With transition-state theory on optB88-vdW//r²SCAN+rVV10 (no better than guessing on published processes), we obtain for the initial uptake of bis(ethylcyclopentadienyl)ruthenium after the inhibitor butylphosphonic acid (100 Pa; a layer with a one-molecule gap in each cell wherever it stays, which leaves SiOCH with none) on uncovered Cu(111) compared with a SiOCH surrogate, methylated amorphous SiO2 carrying 2.8 Si-bound CH3 and 1.4 OH per nm² (at 10 Pa precursor) (remark: r2SCAN+rVV10 missed its lab check on sticking probabilities; first steps on ideal surfaces, not a film's selectivity; one patch of a glass that a learned potential made; the limits are for a further step that takes 1 s or no time; the slab may have a lower form; this approach missed its lab check on selectivity; uptake on Cu(111) is rough; uptake on SiOCH may be too high) a log10 uptake-rate ratio, Cu(111) over SiOCH, at 150 °C (lower bound) of -14.4 and an orders of magnitude by which uptake on Cu(111) is faster than on SiOCH at 150 °C, upper limit of -10.7.